DFT results

| formula | space group | case | method | remark | result |
|---|---|---|---|---|---|
| Zr | P63/mmc | In migration by the vacancy mechanism, on Zr's site, paired with a vacancy of Zr | RPBE on r2SCAN geometries | the same calculation in r2SCAN missed its lab check on differences between solutes | diffusion activation energy at the equilibrium vacancy concentration 2.73 eV; activation energy of diffusion at a fixed vacancy concentration 0.68 eV |
| the reaction Hf(NH2)Br4* → Hf(NH2)Br3* + Br* on Hf/N-terminated HfN(100) | - | - | optB88-vdW//rev-vdW-DF2 | this method puts whole depositions too far uphill | energy of reaction with all species adsorbed separately -0.63 eV |
| amorphous In-Zn oxide (In:Zn = 1:5) | - | O atom (bonded to 3 In and 2 Zn; to 3 In and 1 Zn without the defect; 3.14 Å from the defect) at an O vacancy holding one H (charge +1; as H on metal; the missing O was bonded to 1 In and 3 Zn; nearest metals In at 2.0 Å, Zn at 2.1 Å, Zn at 2.3 Å, Zn at 3.1 Å and Zn at 3.2 Å) | HSE06 on r2SCAN geometries | such values missed their lab check; a learned potential made the glass | ¹⁷O quadrupole coupling C_Q (eQV_zz/h) -1.76 MHz |
| HfF4(100) slab | - | ligand transfer F* + GaCl3 → Cl* + GaFCl2, which hands Cl to a top Hf atom (originally bonded to 6 F), 1.52 nm² slab cell | r2SCAN+rVV10 | - | d_Cl-Hf (new bond, product) 2.30 Å |